a-SiO2 (4.1 OH/nm²), reaction O-H* + Ru(chd)(CO)3 → O-Ru(CO)3(chd·H)* (Ru(chd)(CO)3 = tricarbonyl(1,3-cyclohexadiene)ruthenium) at a full inhibitor layer of bis(dimethylamino)dimethylsilane (bound by SiMe2(NMe2)2 + H* → SiC4H12N* + C2H7N; 2.1 per nm²), less one molecule per cell,, A = 1.45 nm² per cell by rev-vdW-DF2//r²SCAN+rVV10 (remark: not checked against measurements; one patch of a glass that a learned potential made; the reference layer relaxed to a lower form; the slab has a lower form) => E(adsorbed products) − E(separated reactants) 0.05 eV
surface reaction CH3CH2I_ads → CH2CH2I_ads + H_ads on single-crystal W(110) by RPBE//rev-vdW-DF2 (remark: not checked against measurements) => reaction energy for separately adsorbed reactants and products -0.17 eV
Si(110) with H termination away from the reaction site, reaction GeH3* → GeH* + H2(g) (elimination from an adsorbed fragment; the group's H leaves with one of its own H atoms) at two bonded surface atoms (Si-GeH3 and Si-H), A = 1.25 nm² per surface cell by RPBE//r²SCAN+rVV10 (remark: not checked against measurements; the surface rearranged as it relaxed) => E_rxn to fully separated products 1.03 eV, E_rxn, adsorbed final state, no desorption 1.06 eV, ΔE_des of the gaseous product -0.03 eV
cyclo[CH(O)CHCHCHCHCH]_ad → CHCHCHCHCHCHO_ad on the (111) surface of Rh by r²SCAN+rVV10//rev-vdW-DF2 (remark: not checked against measurements; the slab's lower magnetic state isn't used) => reaction energy for separately adsorbed reactants and products -0.19 eV
the reaction CH* → C* + H* on Ir(111) precovered with 7.8 CH per nm², 1.03 nm² cell by optB88-vdW//rev-vdW-DF2 (remark: not checked against measurements) => reaction energy for separately adsorbed reactants and products 0.89 eV
SiHOH* → OH* + SiH* on the Si-terminated (10-11) surface of hexagonal MoSi2 by rev-vdW-DF2 (remark: not checked against measurements) => reaction energy for separately adsorbed reactants and products -0.22 eV
bare amorphous InGaZnO4, reaction Hf(NMe2)3* → Hf(NMe2)2* + NMe2* (further dissociation; following Hf(NMe2)4 → Hf(NMe2)3* + NMe2*; the grafted Hf is bonded to two O of the surface), 1.16 nm² cell by RPBE//r²SCAN+rVV10 (remark: not checked against measurements; one patch of a glass that a learned potential made; other bonds change too; the initial surface has a lower form) => energy of reaction 0.91 eV
the reaction SiC* → C* + Si* on Si-terminated Mo3Si(110) by RPBE//rev-vdW-DF2 (remark: not checked against measurements) => reaction energy for separately adsorbed reactants and products 0.43 eV
adsorbate-free Si(001)-(2×1), reaction SiH2Cl2(g) → SiHCl2* + H* (dissociative adsorption) at neighbouring atoms of two dimers in one row (bare Ge and bare Ge), A = 2.36 nm² per surface cell by RPBE//r²SCAN+rVV10 (remark: not checked against measurements; a state with two lone dangling bonds may have a lower, spin-polarized form) => product energy referenced to the separated reactants -0.56 eV
surface reaction MoHCl4_ads → MoCl4_ads + H_ads on single-crystal Mo(110) by RPBE//rev-vdW-DF2 (remark: this method puts whole depositions too far uphill) => reaction energy for separately adsorbed reactants and products -1.22 eV
bare Cu(111), reaction [C11H19O2]* + Ru(tmm)(CO)3 → [C11H19O2]Ru(tmm)(CO)2* + CO (Ru(tmm)(CO)3 = tricarbonyl(trimethylenemethane)ruthenium) at a full inhibitor layer of 2,2,6,6-tetramethyl-3,5-heptanedione (enol) (bound by Hthd → C11H19O2* + ½ H2; 1.3 per nm²), 1.48 nm² cell by optB88-vdW//r²SCAN+rVV10 (remark: not checked against measurements) => E(adsorbed products) − E(separated reactants) 0.59 eV, reaction energy from the separated reactants to the separated products 1.08 eV
clean ruthenium (0001) surface, reaction Hf(NMe2)4 → C8H23HfN4* + H* (by C-H scission; Hf(NMe2)4 = tetrakis(dimethylamido)hafnium) at a full inhibitor layer of diethyl sulfide (bound by Et2S → C2H5S* + C2H5*; 2.5 per nm²), less one molecule per cell,, A = 1.57 nm² per cell by r²SCAN+rVV10 (remark: not checked against measurements; no path to this product was searched; the inhibitors move aside, over an unknown barrier) => E(adsorbed products) − E(separated reactants) -2.01 eV
SiH2I2* → SiH2I* + I* on Si-terminated CoSi2(111) with 16.1 Si/nm² preadsorbed, in-plane cell area 1.12 nm² by rev-vdW-DF2 (remark: not checked against measurements) => reaction energy for separately adsorbed reactants and products -1.07 eV
bare TiN(100), reaction MoCl5 → MoCl4* + Cl* at a full inhibitor layer of methanethiol (bound by MeSH → CH3S* + ½ H2; 6.2 per nm²), less one molecule per cell,, 1.78 nm² cell by r²SCAN+rVV10 (remark: not checked against measurements; other bonds change too) => E(adsorbed products) − E(separated reactants) -2.60 eV
COOH* → CO* + OH* on Ru/Si-terminated RuSi(110) with the CsCl structure by RPBE//rev-vdW-DF2 (remark: not checked against measurements) => reaction energy for separately adsorbed reactants and products -1.09 eV
the reaction PF* → F* + P* on Co/Si-terminated CoSi(100) by rev-vdW-DF2 (remark: not checked against measurements) => reaction energy for separately adsorbed reactants and products -1.05 eV
reaction Ti(CH3NCH2)(N(CH3)2)Cl2* → Ti(N(CH3)2)Cl2* + CH3NCH2* on Al-terminated γ-TiAl(110) by rev-vdW-DF2 (remark: this method puts whole depositions too far uphill) => reaction energy for separately adsorbed reactants and products 0.11 eV
a-HfO2 (6.7 OH/nm²), reaction O-H* + AlMe3 → O-AlMe2* + CH4 (AlMe3 = trimethylaluminium), A = 1.19 nm² per cell by HSE06-D3(BJ)//r²SCAN+rVV10 (remark: not checked against measurements; one patch of a glass that a learned potential made) => E(adsorbed products) − E(separated reactants) -3.51 eV, reaction energy from the separated reactants to the separated products -3.24 eV, gaseous product desorption energy 0.27 eV
the reaction Ta(NH3)Cl5* → Ta(HCl)(NH2)Cl4* on N-terminated ε-TaN(10-11) by r²SCAN+rVV10//rev-vdW-DF2 (remark: this method puts whole depositions too far uphill) => reaction energy for separately adsorbed reactants and products 3.14 eV
amorphous Si46N32C26H28 (SiCN:H, [H] = 21 at.%), reaction Si-N + NH3 → Si-NH2 + H-N of one molecule with one Si-N bond, lowest-lying among such bonds considered by r²SCAN+rVV10 (remark: this method missed its lab check on reaction energies; the glass is a bond-switching model; this glass's gap and easiest reactions may be those of defects) => energy of the product minus that of the free molecule plus the empty glass -1.17 eV
the reaction Mo((CH3)3CNH)((CH3)3CN)(NH2)* → Mo((CH3)3CNH2)((CH3)3CN)(NH)* on Mo/N-terminated β-Mo2N(001) by optB88-vdW//rev-vdW-DF2 (remark: this method puts whole depositions too far uphill; the program warned about an electronic state) => reaction energy for separately adsorbed reactants and products 0.74 eV
BPSG oxide with atomic ratios B/Si = 3/14 and P/Si = 2/14 (simulation cell Si28B6P4O75), reaction P=O + HF → P(F)-OH of one molecule with one P=O bond, at one 1.46 Å bond picked for a low transition state and for a low product, with the attacked P bonded to 4 O, and the double bond's O to 1 P by r²SCAN+rVV10 (remark: this method missed its lab check on reaction energies; the glass is a bond-switching model) => energy of the product minus that of the free molecule plus the empty glass -0.61 eV
clean (001) surface of C54-TiSi2, reaction SiMe3(NMe2) → C5H14NSi* + H* (by C-H scission; SiMe3(NMe2) = (dimethylamino)trimethylsilane), A = 1.57 nm² per cell by optB88-vdW//r²SCAN+rVV10 (remark: not checked against measurements; other bonds change too; the slab has a lower form) => E(adsorbed products) − E(separated reactants) -0.47 eV
SiHOC(CH3)(CHC(CH3)(O))* → SiOC(CH3)(CHC(CH3)(O))* + H* on Ni/Si-terminated NiSi(111) by r²SCAN+rVV10//rev-vdW-DF2 (remark: not checked against measurements; the surface itself rearranges) => reaction energy for separately adsorbed reactants and products -0.47 eV
SiFI3(ads) → SiI3(ads) + F(ads) on Ni-terminated δ-Ni2Si(100) (axes b < a < c) by RPBE//rev-vdW-DF2 (remark: not checked against measurements) => reaction energy for separately adsorbed reactants and products -0.64 eV
AlH(acac)* → AlH* + acac* on NiAl(110) (Al/Ni termination), acac: acetylacetonate by optB88-vdW//rev-vdW-DF2 (remark: this method puts whole depositions too far uphill) => reaction energy for separately adsorbed reactants and products 1.05 eV
dissociation of SiCl3OC(CH3)(CHC(CH3)(O))* into SiCl2OC(CH3)(CHC(CH3)(O))* and Cl* on Si-terminated PtSi(011) (lattice parameters b < a < c) by rev-vdW-DF2 (remark: not checked against measurements; a lower, chelated state may have been missed) => reaction energy for separately adsorbed reactants and products -1.25 eV
the reaction Al(CH3)2ClI* → Al(CH3)2I* + Cl* on Al/Sc-terminated Al3Sc(111) by rev-vdW-DF2 (remark: this method puts whole depositions too far uphill) => reaction energy for separately adsorbed reactants and products -0.22 eV
reaction Al(CH2CHCH2)(N(CH3)2)* → Al(N(CH3)2)* + CH2CHCH2* on Al/Rh-terminated RhAl(110) by optB88-vdW//rev-vdW-DF2 (remark: this method puts whole depositions too far uphill) => reaction energy for separately adsorbed reactants and products -0.06 eV
the reaction cyclo[C(CHC)CHCHCHCH]* → CHCHC(CHC)CHCH* on Co(0001) by optB88-vdW//rev-vdW-DF2 (remark: not checked against measurements) => reaction energy for separately adsorbed reactants and products 0.39 eV
reaction CH2C* → CH2* + C* on Sc/Si-terminated ScSi(010) (axes c < a < b) by RPBE//rev-vdW-DF2 (remark: not checked against measurements; the program warned about an electronic state) => reaction energy for separately adsorbed reactants and products 1.12 eV
the reaction Ta(CO)4* → Ta(CO)3* + CO* on Si-terminated TaSi2(10-12) by RPBE//rev-vdW-DF2 (remark: this method puts whole depositions too far uphill; the surface itself rearranges) => reaction energy for separately adsorbed reactants and products -1.00 eV